First-principles data

We ran r2SCAN ΔSCF on HSE06+D3(BJ) geometries on a Mo atom (bonded to 5 S at 2.35 to 2.40 Å; 2.4 Å from the defect's centre; 3.0 Å into the monolayer MoS2 from the other interface) at an S vacancy (charge -1; spin moment 1 μB; 1.5 Å into the monolayer MoS2 from the interface) in a stack of amorphous HfO2/monolayer MoS2 stack (remark: atoms' shifts narrowly missed their lab check; one small model of the interface; the mean of any spin-split line) and found that its core-level Mo 3d binding-energy shift (relative to the mean line inside the monolayer MoS2 without the defect) is -0.84 eV.
We ran r2SCAN ΔSCF on HSE06+D3(BJ) geometries on a Mo atom (bonded to 5 S at 2.35 to 2.39 Å; 2.3 Å from the defect's centre; 3.0 Å into the monolayer MoS2 from the other interface) at an S vacancy (charge 0; 1.5 Å into the monolayer MoS2 from the interface) in a stack of amorphous SiO2 on monolayer MoS2 (remark: atoms' shifts narrowly missed their lab check; one small model of the interface; includes a wider rearrangement of the stack; atoms move off their sites) and found that its core-level Mo 3d binding-energy shift (relative to the same atom without the defect) is -0.13 eV.